Computed values

LaPtAuSn2 in P21/m, Au-197 Mossbauer data
functional: DFT-r2SCAN
quadrupole splitting (Au): -1.41 mm/s
field gradient Vzz (Au): -13.3 ×10²¹ V/m²
field gradient's asymmetry (Au): 0.11

WPdAu in P4/nmm, Au-197 Mossbauer data
functional: DFT-r2SCAN
quadrupole splitting (Au): 0.85 mm/s
field gradient Vzz (Au): 8.00 ×10²¹ V/m²
field gradient's asymmetry (Au): 0.00

LaIrIn4Ga in P4/mmm, Ir-193 Mossbauer data
functional: DFT-r2SCAN
quadrupole splitting (Ir): 0.25 mm/s
field gradient Vzz (Ir): 1.65 ×10²¹ V/m²
field gradient's asymmetry (Ir): 0.00

Sr2IrInN in P4/mmm, Ir-193 Mossbauer data
functional: DFT-r2SCAN
quadrupole splitting (Ir): -7.46 mm/s
field gradient Vzz (Ir): -48.4 ×10²¹ V/m²
field gradient's asymmetry (Ir): 0.00

Tm5Ir4Si10 in P4/mbm, Ir-193 Mossbauer data
functional: DFT-r2SCAN
quadrupole splitting (Ir): -1.36 mm/s
field gradient Vzz (Ir): -8.49 ×10²¹ V/m²
field gradient's asymmetry (Ir): 0.48

Ca2Ir2Sb in C2/c, Ir-193 Mossbauer data
functional: DFT-r2SCAN
quadrupole splitting (Ir): -3.69 mm/s
field gradient Vzz (Ir): -22.3 ×10²¹ V/m²
field gradient's asymmetry (Ir): 0.67

CaTaIr2 in P4/mmm, Ir-193 Mossbauer data
functional: DFT-r2SCAN
quadrupole splitting (Ir): -1.14 mm/s
field gradient Vzz (Ir): -7.42 ×10²¹ V/m²
field gradient's asymmetry (Ir): 0.00

Y3Au2Si4 in C2/m, Au-197 Mossbauer data
functional: DFT-r2SCAN
quadrupole splitting (Au): 2.37 mm/s
field gradient Vzz (Au): 22.2 ×10²¹ V/m²
field gradient's asymmetry (Au): 0.19

DyIrSi in Pnma, Ir-193 Mossbauer data
functional: DFT-r2SCAN
quadrupole splitting (Ir): -2.49 mm/s
field gradient Vzz (Ir): -14.1 ×10²¹ V/m²
field gradient's asymmetry (Ir): 0.96

PtAu2Sn2Bi2 in C2/m, Au-197 Mossbauer data
functional: DFT-r2SCAN
quadrupole splitting (Au): 0.98 mm/s
field gradient Vzz (Au): 9.17 ×10²¹ V/m²
field gradient's asymmetry (Au): 0.15

Pd2Ag2AuIn2 in C2/m, Au-197 Mossbauer data
functional: DFT-r2SCAN
quadrupole splitting (Au): -1.74 mm/s
field gradient Vzz (Au): -16.3 ×10²¹ V/m²
field gradient's asymmetry (Au): 0.19

Ag2IrF6 in P42/mnm, Ir-193 Mossbauer data
functional: DFT-r2SCAN
quadrupole splitting (Ir): -6.85 mm/s
field gradient Vzz (Ir): -44.2 ×10²¹ V/m²
field gradient's asymmetry (Ir): 0.19

Sc2Ni3IrGe4 in P-4m2, Ir-193 Mossbauer data
functional: DFT-r2SCAN
quadrupole splitting (Ir): -0.68 mm/s
field gradient Vzz (Ir): -4.41 ×10²¹ V/m²
field gradient's asymmetry (Ir): 0.00

LaNi3AuGa in P2/m, Au-197 Mossbauer data
functional: DFT-r2SCAN
quadrupole splitting (Au): -2.84 mm/s
field gradient Vzz (Au): -24.4 ×10²¹ V/m²
field gradient's asymmetry (Au): 0.78

SrAuGa2Al in Imm2, Au-197 Mossbauer data
functional: DFT-r2SCAN
quadrupole splitting (Au): -1.01 mm/s
field gradient Vzz (Au): -9.50 ×10²¹ V/m²
field gradient's asymmetry (Au): 0.08

Y8AuAs3Te4 in R-3m, Au-197 Mossbauer data
functional: r²SCAN+rVV10
quadrupole splitting (Au): 0.55 mm/s
field gradient Vzz (Au): 5.18 ×10²¹ V/m²
field gradient's asymmetry (Au): 0.00